DFT results

| formula | symmetry | method | ΔHf [eV atom⁻¹] |
|---|---|---|---|
| Li2Ge5 | P4/mbm | DFT (PBEsol) | -0.11 |
| MnCrO2 | I41/amd | DFT (PBE) | -1.10 |
| triclinic CdSc2S4 | P1 | MACE-MPA-0 (machine-learned potential) | -1.33 |
| hexagonal TaMnFe4 | P-6m2 | MACE-MPA-0 (machine-learned potential) | -0.09 |